First-principles data

orthorhombic Ga$_{2}$InP$_{2}$As in Pmm2; PBEsol; calculated direct band gap: 0.673 eV
monoclinic In$_{3}$AsS$_{3}$ in Cm; MACE-MPA-0 (machine-learned potential); G$_{H}$: 12.46 GPa; aggregate Young's modulus Y (VRH): 32.68 GPa; isotropic Poisson ratio (VRH): 0.311; longitudinal sound velocity v$_{l}$ (polycrystalline): 3.283 km/s; isotropic aggregate V$_{S}$: 1.718 km/s; Debye characteristic temperature from elastic data: 186.3 K
Ga2S3 in Cm, +1.6% uniaxial strain along [001]; GLLB-SC; m$_{e}$*: 0.38 m_0
monoclinic LiAuH$_{2}$S$_{2}$ in Pm, at 12 GPa; PBEsol; calculated density: 6.344 g cm⁻³; average nearest-neighbor distance: 1.728 Å; shortest bond length from Li to its first coordination sphere: 2.443 Å; longest Li–X distance (X = first-shell neighbor): 2.751 Å; volumetric change: -24.54 %
rock-salt tin arsenide in Fm-3m; PBEsol+SOC; calculated bandgap energy: 0.00 eV
ZrNiSi3 in Cmmm; PET-OMat-S (machine-learned potential); ΔH$_{f}$: -0.62 eV/atom
Hf3RhCo4Ir4 in P2/m; PBEsol; ΔH$_{f}$: -0.52 eV/atom
tetragonal WPd$_{3}$Cu$_{2}$ in P4/mmm, (001)-plane biaxial strain: +2%, cell clamped out of plane; EAM (force field); ΔE vs. the undeformed cell: 11.13 meV per atom; average in-plane normal stress (+ tensile, − compressive): 5.863 GPa
tetragonal Ti$_{8}$Ni in I4/mmm; PBEsol; volume per atom: 15.6 Å³/atom
CSe2 in P42/mnm; r2SCAN+D3(BJ) (remark: doubtful); m$_{e}$*: 1.13 m_0
Bi3AsS2Te4 in R3m, on the lattice of Bi3SbS2Te4; r2SCAN; calculated bandgap energy: 0.38 eV
calcium metagermanate wollastonite in P-1, +2.4% (001) biaxial strain; HSE06; calculated direct band gap: 5.284 eV
Ti6CuGa2 in P-62m; MS1; DOS within ~0.2 eV of E$_{F}$: 1.010 states/eV per atom
monoclinic ordered Al$_{0.25}$In$_{0.75}$S in C2/m, ordering with Cm symmetry, 50% of pairs unlike; HSE06 (remark: doubtful: it includes the strain energy of another functional's geometry); energy difference ΔE with respect to the Pm ordered configuration: -17.16 meV per atom
Lu6TeO12 in R-3, on the lattice of Bi6TeO12; PBEsol; bulk modulus B: 64 GPa
rhombohedral Sc$_{6}$WO$_{12}$ in R-3, +2.4% (0001) biaxial strain; r2SCAN (remark: doubtful); m$_{e}$*: 5.17 m_0